PBEsol run on B interstitial in an a-HfO2/a-SiO2 stack sandwiched between TiN(001) electrodes, with an excess of 1.7 O atoms per nm², 1.5 Å from the electrode's outer plane at interface 1 (with the amorphous HfO2), 8.6×10¹³ per cm² (remark: one site in one model; includes a wider rearrangement of the stack; only its sign was checked against measurements) finished: ΔSBH for electrons (positive = increase in effective work function) = -0.41 eV
r2SCAN run on Ti doping on the Hf site in an amorphous HfO2 capacitor stack with Ru(0001) electrodes on both sides, 2.8 angstrom from the electrode's outer atomic plane at interface no. 1, bonding partners 5 O and 3 Ru, 10.5×10¹³ per square centimetre (remark: one site in one model; includes a wider rearrangement of the stack; another form of the defect shifts it differently; only its sign was checked against measurements) finished: ΔSBH for electrons (positive = increase in effective work function) = 0.17 eV
r2SCAN run on Ti vacancy in a stack of monoclinic HfO2(010) between TiN(001) electrodes with 7.5 more O per nm², at a depth of 4.4 Å into the electrode from interface 1, bonded to 6 N, 9.4×10¹³ cm⁻² (remark: one site in one model; only its sign was checked against measurements) finished: ΔSBH for electrons (positive = increase in effective work function) = 0.03 eV